Q: What does r²SCAN give for SnCuSeF (space group #129)?
A: The avg. Bader vol. (Cu) is 13.1 Å3, the avg. Bader vol. (Sn) is 19.7 Å3, the avg. Bader vol. (Se) is 24.9 Å3 and the avg. Bader vol. (F) is 13.1 Å3.

Q: What does r²SCAN give for Cu<sub>3</sub>RhMg<sub>4</sub> (space group #123)?
A: The avg. Bader vol. (Mg) is 5.6 Å3, the avg. Bader vol. (Rh) is 29.2 Å3 and the avg. Bader vol. (Cu) is 22.9 Å3.

Task: estimate the r2SCAN+rVV10 result for Ta<sub>2</sub>Se<sub>9</sub> (space group #2).
Answer: avg. Bader vol. (Ta) 13.1 Å3 and avg. Bader vol. (Se) 28.4 Å3

Task: estimate the r²SCAN result for SrYMg2Ni8 (space group R3m).
Answer: avg. Bader vol. (Sr) 15.8 Å3, avg. Bader vol. (Y) 14.3 Å3, avg. Bader vol. (Mg) 6.2 Å3 and avg. Bader vol. (Ni) 16.3 Å3

Q: What does r²SCAN give for theta-TaN (space group P-6m2)?
A: The avg. Bader vol. (Ta) is 11.6 Å3 and the avg. Bader vol. (N) is 9.9 Å3.

Q: What does r2SCAN+rVV10 give for MoV<sub>4</sub>Se<sub>10</sub> (space group #160)?
A: The avg. Bader vol. (V) is 9.9 Å3, the avg. Bader vol. (Mo) is 13.9 Å3 and the avg. Bader vol. (Se) is 25.5 Å3.

Task: estimate the r²SCAN result for Zn<sub>3</sub>La<sub>3</sub>Ca (space group #65).
Answer: avg. Bader vol. (Ca) 17.9 Å3, avg. Bader vol. (La) 29.2 Å3 and avg. Bader vol. (Zn) 30.5 Å3

Q: What does r²SCAN give for Pd<sub>3</sub>NiCr (space group #15)?
A: The avg. Bader vol. (Cr) is 10.5 Å3, the avg. Bader vol. (Ni) is 11.7 Å3 and the avg. Bader vol. (Pd) is 16.0 Å3.

Q: What does r²SCAN give for TlAgB<sub>2</sub>F<sub>8</sub> (space group #148)?
A: The avg. Bader vol. (Tl) is 28.4 Å3, the avg. Bader vol. (Ag) is 20.6 Å3, the avg. Bader vol. (B) is 1.0 Å3 and the avg. Bader vol. (F) is 15.1 Å3.

Task: estimate the r²SCAN result for CoFe<sub>2</sub> (space group #164).
Answer: avg. Bader vol. (Fe) 11.2 Å3 and avg. Bader vol. (Co) 11.9 Å3

Q: What does r²SCAN give for Na5GaSn2 (space group P21/m)?
A: The avg. Bader vol. (Na) is 12.6 Å3, the avg. Bader vol. (Ga) is 41.4 Å3 and the avg. Bader vol. (Sn) is 69.3 Å3.

Q: What does r²SCAN give for IrHf (space group #63)?
A: The avg. Bader vol. (Hf) is 12.5 Å3 and the avg. Bader vol. (Ir) is 23.2 Å3.

Q: What does r²SCAN give for Ir<sub>3</sub>Ca<sub>2</sub>Ge (space group #166)?
A: The avg. Bader vol. (Ca) is 12.2 Å3, the avg. Bader vol. (Ir) is 22.1 Å3 and the avg. Bader vol. (Ge) is 15.4 Å3.

Q: What does r²SCAN give for NaLiBaSn (space group F-43m)?
A: The avg. Bader vol. (Na) is 10.2 Å3, the avg. Bader vol. (Li) is 4.7 Å3, the avg. Bader vol. (Ba) is 32.3 Å3 and the avg. Bader vol. (Sn) is 65.6 Å3.

Task: estimate the r2SCAN+U result for UBa<sub>2</sub>F<sub>8</sub> (space group #139).
Answer: avg. Bader vol. (Ba) 24.9 Å3, avg. Bader vol. (U) 16.2 Å3 and avg. Bader vol. (F) 16.1 Å3

Task: estimate the r²SCAN result for Fe<sub>4</sub>ZrGe<sub>6</sub> (space group #121).
Answer: avg. Bader vol. (Zr) 14.7 Å3, avg. Bader vol. (Fe) 11.9 Å3 and avg. Bader vol. (Ge) 16.7 Å3

Task: estimate the r²SCAN result for GaAu<sub>9</sub>Ag<sub>2</sub> (space group #123).
Answer: avg. Bader vol. (Ag) 15.2 Å3, avg. Bader vol. (Au) 18.3 Å3 and avg. Bader vol. (Ga) 12.9 Å3

Task: estimate the r2SCAN+rVV10 result for BiInMg<sub>2</sub> (space group #123).
Answer: avg. Bader vol. (Mg) 8.8 Å3, avg. Bader vol. (In) 37.0 Å3 and avg. Bader vol. (Bi) 43.9 Å3

Q: What does r²SCAN give for Y5Ga3 (space group C2/m)?
A: The avg. Bader vol. (Y) is 20.5 Å3 and the avg. Bader vol. (Ga) is 35.7 Å3.

Task: estimate the r2SCAN+rVV10 result for InBr (space group Cmcm).
Answer: avg. Bader vol. (In) 27.2 Å3 and avg. Bader vol. (Br) 35.0 Å3

Task: estimate the r²SCAN result for YNi2P2 (space group I4/mmm).
Answer: avg. Bader vol. (Y) 13.8 Å3, avg. Bader vol. (Ni) 11.5 Å3 and avg. Bader vol. (P) 16.4 Å3

Task: estimate the r²SCAN result for Ru<sub>4</sub>SrB<sub>4</sub> (space group #86).
Answer: avg. Bader vol. (Sr) 16.4 Å3, avg. Bader vol. (Ru) 15.5 Å3 and avg. Bader vol. (B) 8.9 Å3

Q: What does r2SCAN+rVV10 give for Ag2TiTe3 (space group P21/m)?
A: The avg. Bader vol. (Ag) is 20.6 Å3, the avg. Bader vol. (Ti) is 11.6 Å3 and the avg. Bader vol. (Te) is 36.4 Å3.

Task: estimate the r²SCAN result for Fe7GaAl4 (space group P-3m1).
Answer: avg. Bader vol. (Fe) 14.7 Å3, avg. Bader vol. (Ga) 13.9 Å3 and avg. Bader vol. (Al) 8.4 Å3

Task: estimate the r²SCAN result for Ga<sub>2</sub>Co<sub>2</sub>La (space group #69).
Answer: avg. Bader vol. (La) 20.9 Å3, avg. Bader vol. (Co) 16.4 Å3 and avg. Bader vol. (Ga) 16.9 Å3

Q: What does r²SCAN give for OsCdNa<sub>2</sub>O<sub>6</sub> (space group #14)?
A: The avg. Bader vol. (Na) is 8.0 Å3, the avg. Bader vol. (Cd) is 14.0 Å3, the avg. Bader vol. (Os) is 8.8 Å3 and the avg. Bader vol. (O) is 13.8 Å3.

Q: What does r2SCAN+rVV10 give for C10H12Br7Mo3S8 (space group P-1)?
A: The avg. Bader vol. (Mo) is 13.7 Å3, the avg. Bader vol. (C) is 10.4 Å3, the avg. Bader vol. (H) is 6.8 Å3, the avg. Bader vol. (S) is 23.8 Å3 and the avg. Bader vol. (Br) is 35.4 Å3.

Q: What does r2SCAN+rVV10 give for Bi<sub>2</sub>Sn<sub>2</sub>Po<sub>5</sub> (space group #164)?
A: The avg. Bader vol. (Sn) is 27.6 Å3, the avg. Bader vol. (Bi) is 30.3 Å3 and the avg. Bader vol. (Po) is 40.7 Å3.

Task: estimate the r²SCAN result for PdP<sub>3</sub>O<sub>9</sub> (space group #2).
Answer: avg. Bader vol. (Pd) 12.2 Å3, avg. Bader vol. (P) 2.9 Å3 and avg. Bader vol. (O) 15.8 Å3

Q: What does r2SCAN+rVV10 give for C₅H₅AgN₂O₂ (space group P2₁/c)?
A: The avg. Bader vol. (Ag) is 20.1 Å3, the avg. Bader vol. (C) is 8.2 Å3, the avg. Bader vol. (O) is 15.2 Å3, the avg. Bader vol. (N) is 11.9 Å3 and the avg. Bader vol. (H) is 5.1 Å3.

Task: estimate the r²SCAN result for Ru2Ge3 (space group Pbcn).
Answer: avg. Bader vol. (Ru) 16.3 Å3 and avg. Bader vol. (Ge) 14.4 Å3

Task: estimate the r2SCAN+U result for CuV5O12 (space group C2).
Answer: avg. Bader vol. (Cu) 10.4 Å3, avg. Bader vol. (V) 7.6 Å3 and avg. Bader vol. (O) 15.5 Å3